Hf2N [I4_1/amd] was studied in WC (remark: doubtful: it includes the strain energy of another functional's geometry), where its energy of formation equals -1.31 eV/atom.

MoO2Cl2 [Pmc2_1] was studied in SCAN+rVV10, where its energy of formation equals -1.66 eV/atom. Experimentally, MoO2Cl2 (phase not stated) has a formation enthalpy of -732.1 kJ/mol (298 K).